## W3Fe5 in P4/mmm, no. 123, under 4.5 GPa
DFT (LDA) results
net magnetic moment μ: 1.0 Bohr magnetons per atom

## RbCrS2 in R3m, no. 160, (10-10) biaxial strain, ε = -2%
MS-PBEl results
net magnetic moment μ: 0.8 Bohr magnetons per atom

## Zr2Co2Ag in Immm, no. 71, (001) biaxial strain, ε = -1.5%
optB88-vdW+SOC results
net magnetic moment μ: 0.1 Bohr magnetons per atom

## Mn2Ga2S5 in P-3m1, no. 164
r2SCAN+rVV10 results
remark: not the ground state
net magnetic moment μ: 1.1 Bohr magnetons per atom